Simulation summary

1. α-cristobalite SiO₂(101) surface with 4.9 single silanol groups per nm², adsorbed product of the step O-MoCl4* + H2O2 → O-MoCl3(OOH)* + HCl (earlier: MoCl5 binds at O-H and loses Cl as HCl), coverage 0.61 per nm²: r2SCAN on r2SCAN+rVV10 geometries (remark: the product may have lower forms) ΔE_vac relative to the adsorbate-free surface 0.24 eV
2. H-terminated 4H-SiC(0001) with one H bonded to every topmost Si, recoil ejection of C from the surface, kick 50° from the outward normal at a random open azimuth to the C atom, which has 4 C-Si bonds to the surface and lies 2.10 Å below the highest atom, 0.98 nm² cell at 0 K: r2SCAN (remark: Bader's method divides the host's own bonds unreliably) net atomic charge from Bader analysis of the C atom about to be kicked -2.73 e, average net atomic charge (Bader) per Si atom bonded to it before the recoil is applied 2.70 e
3. clean (1̄11)-oriented monoclinic ZrO₂ surface, F atom (bonded to C; one of 6 alike) of intact adsorbed octafluorocyclobutane, coverage 0.75 per nm²: r2SCAN on r2SCAN+rVV10 geometries ground-state q_Bader(F) -0.65 e, QTAIM charge of F in the presence of the core hole, including the hole's charge 0.08 e, number of electrons gained by the adsorbate on core-hole formation from Bader analysis, which overestimates the charge transfer 0.07, highest minus lowest initial-state F 1s core-level shift (CLS) among like atoms 0.24 eV
4. bixbyite In₂O₃ (space group Ia3̄, No. 206), Ga–C complex (Ga_In–C_O), charge +3, spin 1/2, on the In site with 6 O at a mean 2.19 Å, about C1 symmetry, nucleus: In with 5 O at 2.09 to 2.31 Å, 3.4 Å from the atom with the most spin: PBEsol on HSE06 geometries (remark: probably depends on the cell's size) quadrupolar coupling constant CQ of ¹¹⁵In 218 MHz, net spin within the atom's Voronoi cell 0.011 electrons
5. wurtzite Al₀.₆₇Sc₀.₃₃N(0001) film sandwiched between Ti-terminated TiN(111) electrodes under short-circuit conditions, 8 cation planes thick, ordered alloy with zigzag chains of the rarer cation, rock-salt TiN strained to fit the film, single domain, with Mg in place of all the outermost cations at its top interface, polarized away from the top interface: TASK on r2SCAN+rVV10 geometries (remark: not checked against measurements; the electrode is strained by up to 5.6%) change in conduction band offset at the top electrode relative to the stoichiometric interface 1.01 eV
6. gaseous Mn(EtCp)(OH), name: (ethylcyclopentadienyl)(hydroxo)manganese: G0W0@ωB97X-D3(BJ)//ωB97X-D3(BJ) (remark: not checked against measurements) negative of the energy of occupied level 13 relative to vacuum, counted from the highest, degenerate levels grouped 12.2 eV, negative of the energy of occupied level 14 relative to vacuum, counted from the highest, degenerate levels grouped 12.3 eV, negative of the energy of occupied level 15 relative to vacuum, counted from the highest, degenerate levels grouped 12.4 eV, negative of the energy of occupied level 16 relative to vacuum, counted from the highest, degenerate levels grouped 12.8 eV, negative of the energy of occupied level 17 relative to vacuum, counted from the highest, degenerate levels grouped 12.8 eV, negative of the energy of occupied level 18 relative to vacuum, counted from the highest, degenerate levels grouped 13.4 eV
7. atomic N adsorbed on hydroxylated α-Al2O3(1-102), with 4.1 terminal OH and 4.1 bridging OH per nm², coverage 0.82 per nm²: r2SCAN+rVV10 (remark: at best metastable, as a reacted form is lower in r2SCAN+rVV10; a bond of the surface opens) deformation energy of the surface 1.77 eV, interaction energy of the deformed adsorbate and surface -2.91 eV, nonlocal vdW term of the adsorption energy -0.11 eV, ΔZPE_ads 0.10 eV, largest harmonic wavenumber of the adsorbed species 1024 1/cm
8. amorphous HfO₂ on an amorphous SiO₂ substrate, O vacancy with added 2 H (charge 0; 0.6 Å into the amorphous HfO2 from the interface; nearest its centre are H at 0.8 Å, H at 1.1 Å and Hf at 1.9 Å) in a stack: PBEsol on HSE06 geometries (remark: atoms' shifts narrowly missed their lab check; one small model of the interface; includes a wider rearrangement of the stack) initial-state Si 2p BE with the defect minus that without it, for one atom 3.4 Å from the defect center 0.20 eV, initial-state O 1s BE with the defect minus that without it, for one atom 3.5 Å from the defect center 0.14 eV, initial-state Hf 4f BE with the defect minus that without it, for one atom 3.6 Å from the defect center 0.06 eV, initial-state O 1s BE with the defect minus that without it, for one atom 3.8 Å from the defect center -0.13 eV, initial-state Hf 4f BE with the defect minus that without it, for one atom 3.8 Å from the defect center -0.21 eV, initial-state O 1s BE with the defect minus that without it, for one atom 3.9 Å from the defect center 0.15 eV
9. gaseous Ti(MeCp)H3⁺, doublet, rearranged, cation of: trihydrido(methylcyclopentadienyl)titanium: ωB97X-D3(BJ) zero-point vibrational energy 3.677 eV
10. rock salt AlN with Li on 4.17% of the cation sites and Si on 8.33% of the cation sites, stress-free, one quasi-random Al42Si4Li2N48 cell: r2SCAN+rVV10 (remark: not checked against measurements) lattice parameter a 4.026 Å
11. amorphous InGaO_x (In/Ga = 1/1), O vacancy holding one H (charge 0; as H on metal; the missing O was bonded to 2 In and 1 Ga; nearest metals Ga at 2.0 Å, In at 2.0 Å, In at 2.1 Å, In at 3.7 Å and Ga at 3.7 Å): HSE06 (remark: not checked against measurements; a learned potential made the glass; it may ionize in a larger cell) E(q) − [E(q+1) + E(q−1)]/2 (positive means charge state q is never stable) 0.73 eV
12. substitutional Mg on Mo sites at the (112)[11̄0] symmetric tilt grain boundary of C11b-MoSi₂, one solute atom per 0.82 nm²: PBEsol (remark: not checked against measurements) min E_seg vs. substitutional solute in bulk MoSi₂ (E_seg < 0: segregation favored) -1.14 eV
13. clean Ni(111), ordered monolayer of the carboxylic acid C13H26O2 (R-COOH → RCOO* + ½ H2, R = dodecyl), 4.81 molecules per nm², 1 per cell: BEEF-vdW on rev-vdW-DF2 geometries (remark: not checked against measurements) ΔE_rxn per molecule (vs uncoated surface + gas, negative if favourable) -1.36 eV, WF of the uncoated surface 5.28 eV
14. aqueous cleavage of the Sn-O bond of Sn(OH)3-OGa(OH)2(H2O) (a cluster model of an oxide of In, Ga, Zn or Sn, such as IGZO or ITO) by acid hydrolysis with H3O⁺, 3 further explicit waters, etchant at 1 mol/L, hydrolysis: ωB97M-V/SMD//B3LYP-D4 (remark: this method missed its lab check; the change with temperature is unreliable; the metal has fewer neighbors than in many solids, so may react far more easily than its film; the metal may hold too few waters; ωB97M-V's barriers on metals are below measured ones; forms with a further bridge, which can be much lower, were left out) effective activation Gibbs energy at 80 °C (maximum rise above the lowest preceding minimum, reactants included) 52.7 kJ mol⁻¹, log₁₀(k_TST/s⁻¹) per bond (80 °C, [etchant] = 1 M) 5.1, effective activation Gibbs energy at 160 °C (maximum rise above the lowest preceding minimum, reactants included) 55.1 kJ mol⁻¹, log₁₀(k_TST/s⁻¹) per bond (160 °C, [etchant] = 1 M) 6.3
15. dication [V(NH₃)(H₂O)₅]²⁺ in water, octahedral, quartet: B3LYP-D4/C-PCM with no outer waters highest ν_harm 3825 1/cm
16. GaAs, Zn–N complex (Zn_Ga–N_As), charge -1: r2SCAN (remark: such values missed their lab check, which had only other elements; one k-point can split like atoms by about 0.3 eV) initial-state Ga 2p core-level binding-energy shift relative to the perfect crystal, averaged over 3 atoms 2.5 Å from the defect center 0.09 eV, initial-state Ga 2p core-level binding-energy shift relative to the perfect crystal, averaged over 5 atoms 4.3 Å from the defect center -0.35 eV
17. amorphous In-Ga-Zn oxide (In:Ga:Zn = 4:1:1), O atom (bonded to 3 In and 1 Ga at 1.87 to 2.45 Å), defect-free, quenched sample 7: HSE06 on r2SCAN geometries (remark: such values missed their lab check; a learned potential made the glass) ¹⁷O quadrupole coupling constant (C_Q) 3.34 MHz
18. gaseous Y(NH2)(OiPr), name: amido(isopropoxo)yttrium: ωB97M-V//ωB97X-D3(BJ) (remark: not checked against measurements) adiabatic electron affinity (EA_a) 0.79 eV
19. amorphous multicomponent oxide with In, Ga and Zn cations in a mole ratio of 3:1:1, O atom (of a hydroxyl; neighbours In at 2.17 Å (which has 5 O), In at 2.37 Å (6 O), In at 2.55 Å (6 O); H at 0.993 Å; 0.99 Å from the defect) at interstitial H (charge +1; as a hydroxyl; nearest metals In at 2.4 Å, Zn at 2.6 Å, In at 2.6 Å, In at 2.9 Å and Ga at 3.0 Å): LAK with a full core hole on r2SCAN geometries (remark: such values missed their lab check; a learned potential made the glass) O K-edge absorption onset shift relative to the same atom without the defect 2.01 eV, O K-edge XANES centroid shift (same atom, with defect minus without) 1.31 eV
20. the sublimation 1/2 In2(C5H10N)2(Me)4(s) → InC7H16N(g) (C5H10N has SMILES [NH-]C1CCCC1), molecular crystal, space group P21, hypothetical packing copied from the Al analogue: rev-vdW-DF2 (remark: this method missed its lab check on differences between like compounds; probably too high, as the crystal has no thermal expansion or disorder; the real compound may be bridged, and far less volatile) ΔS_subl (T = 298 K, P = 1 bar) 255 J/(mol K)
21. beta-Ga2O3 (space group C2/m), Ca on Ga's site next to Fe on Ga's site, charge +1, spin 3/2, on the Ga site with 6 O at a mean 2.00 Å and the Ga site with 6 O at a mean 2.00 Å, about C1 symmetry, nucleus: Ca with 6 O at 2.14 to 2.35 Å, part of the defect, 3.13 Å from the atom with the most spin: DD-PBE0 on HSE06 geometries (remark: the ground state is unsure; the isotropic part lacks core polarization) ⁴³Ca Fermi contact coupling -2.13 MHz, anisotropic ⁴³Ca hyperfine constant b (A∥ = a + 2b) -0.48 MHz
22. Hf0.5Zr0.5O2/SiO2 on Si(001), O atom (bonded to 3 Zr at 2.07 to 2.38 Å and 1 Hf at 2.15 Å; 2.4 Å from the defect's centre; 2.7 Å into the amorphous Hf0.5Zr0.5O2 from the SiO2/Hf0.5Zr0.5O2 interface nearest the channel's lower face) at an O vacancy (charge 0; 0.9 Å into the amorphous Hf0.5Zr0.5O2 from the SiO2/Hf0.5Zr0.5O2 interface nearest the channel's lower face) in a stack: PBEsol ΔSCF on HSE06 geometries (remark: atoms' shifts narrowly missed their lab check; one small model of the interface; a final state kept from drawing electrons into an empty level; includes this model's interface dipole) O 1s BE shift vs. the mean BE inside defect-free a-SiO₂ on the channel's top surface -1.01 eV, initial-state (ground-state) contribution to the O 1s CLS vs. the mean line in defect-free amorphous SiO₂ on the upper face of the channel 0.44 eV, O 1s shift, final-state (screening) part, relative to the mean line inside the defect-free amorphous SiO₂ on the upper face of the channel -1.45 eV
23. amorphous InZnO_x (In/Zn = 1/5), H atom (neighbours Zn at 1.66 Å (which has 3 O), Zn at 1.68 Å (3 O); nearest O at 2.60 and 2.76 Å) at interstitial H (charge -1; as H on metal; nearest metals Zn at 1.7 Å, Zn at 1.7 Å, Zn at 2.9 Å, Zn at 3.1 Å and Zn at 3.2 Å): LAK on r2SCAN geometries (remark: such values missed their lab check, which had only other elements; a learned potential made the glass; usually not the lowest form at this charge) ²H NMR quadrupolar coupling parameter C_Q 0.058 MHz, quadrupolar asymmetry 0.56
24. AlP (space group F4̄3m, No. 216), decohesion between adjacent (100) planes, cut between atomic planes 1.37 Å apart, with Al outermost on one side and P on the other: r2SCAN unrelaxed separation energy at an opening displacement of 0.15 Å 0.092 J/m^2, unrelaxed separation energy at an opening displacement of 0.3 Å 0.345 J/m^2, unrelaxed separation energy at an opening displacement of 0.45 Å 0.725 J/m^2, unrelaxed separation energy at an opening displacement of 0.6 Å 1.193 J/m^2, unrelaxed separation energy at an opening displacement of 0.76 Å 1.749 J/m^2, unrelaxed separation energy at an opening displacement of 0.8 Å 1.889 J/m^2
25. initially bare tetragonal SrTiO3(001), TiO2-ended, after replacing 9.9 O per nm² by S, 1.21 nm² cell: r2SCAN+rVV10 (remark: a rebuilt layer, which a real surface needn't reach; from a provisional projection) mean S-Sr ICOHP (added S bonded to 3 Sr and 2 Ti, with at least one of those over 0.6 Å above it) -0.81 eV, mean S-Sr bond order ICOBI (added S bonded to 3 Sr and 2 Ti, with at least one of those over 0.6 Å above it) 0.12, mean S-Ti ICOHP (added S bonded to 3 Sr and 2 Ti, with at least one of those over 0.6 Å above it) -2.83 eV, mean S-Ti bond order ICOBI (added S bonded to 3 Sr and 2 Ti, with at least one of those over 0.6 Å above it) 0.56
26. reactant complex (RC) for the ligand-exchange reaction HfH₃(CH₃O) + BH₃ → HfH₄ + BH₂OCH₃ in the gas phase, singlet: ωB97X-D3(BJ) separation of the boron and oxygen atoms between which the reaction forms a bond 3.65 Å, MBO of the B–O bond that forms in the reaction 0.00
27. a free-standing (110) film of 6 cation layers cut from rutile (P42/mnm) TiO2, 2×1 cell, bare, doped with 2 Dy for Ti and 1 O vacancy per 38 Å² cell, dopants in the second cation layer: r2SCAN+rVV10 (remark: not checked against measurements) solution energy (taking up bixbyite Dy2O3 and giving off rutile TiO2) 0.647 eV per Dy, change in E_vac(dopant side) − E_vac(far side) due to doping 0.26 eV
28. isolated Cu adatom at the B-type step (triangular microfacet) on Os(0001): transition-state theory on PBEsol with r2SCAN+rVV10's prefactor (remark: the same calculation in r2SCAN+rVV10 missed its lab check on barriers) terrace diffusion hop rate per path at 25 °C 3.3e+09 s⁻¹, terrace diffusion hop rate per path at 100 °C 1.2e+10 s⁻¹, terrace diffusion hop rate per path at 250 °C 5.4e+10 s⁻¹
29. cubic ZnS, S vacancy defect (Vac_S), net spin 0 μB at charge 0 and 1 μB at charge -1: HSE06 (remark: from an extrapolated curve; such barriers missed their lab check, and real ones can be far lower) Marcus-theory energy barrier to electron capture, initial charge 0 0.08 eV, nonradiative hole capture barrier in the Marcus approximation, charge state -1 before capture 1.75 eV
30. gaseous SeMePh, name: methyl(phenyl)selenium: binary-encounter-Bethe (BEB) theory on G0W0 levels//ωB97X-D3(BJ) (remark: not checked against measurements) electron impact energy at maximum σ_ion 68 eV
31. unsupported 6-cation-layer ZrO₂ (001) slab cleaved from the monoclinic P21/c phase, 2×1 cell, bare, doped with 2 Dy for Zr and 1 O vacancy per 54 Å² cell, dopants in the middle layers: one-shot HSE06 on r2SCAN+rVV10 orbitals and geometries (remark: not checked against measurements; includes the doped film's leaving its phase) solution energy per Dy, taking up bixbyite Dy₂O₃ and giving off monoclinic ZrO₂ 0.217 eV per Dy
32. amorphous multicomponent oxide with In, Ga and Zn cations in a mole ratio of 2:1:3, In atom (neighbours O at 2.07, 2.12, 2.12 and 2.19 Å; H at 1.77 Å; nearest metal Zn at 2.86 Å; 1.77 Å from the defect) at interstitial H (charge -1; as H on metal; nearest metals In at 1.8 Å, Zn at 2.4 Å, Zn at 2.5 Å, In at 2.8 Å and Zn at 3.0 Å): r2SCAN ΔSCF (remark: not checked against measurements; a learned potential made the glass; usually not the lowest form at this charge; without the cell's charged background, about 0.2 eV higher per unit of positive charge) In 3d XPS binding energy shift vs. the mean over In atoms in the defect-free film -0.31 eV